| Compound | Symmetry | Theory | Mean density of states in a window of roughly ±0.4 eV centred on EF [states/eV per atom] | Spin polarization ratio near the Fermi energy [%] | Largest single-site spin moment (m_max) [μ_B] |
|---|---|---|---|---|---|
| ScTe10V | Amm2, orthorhombic | DFT (LDA) | 0.386 | 26.73 | 0.885 |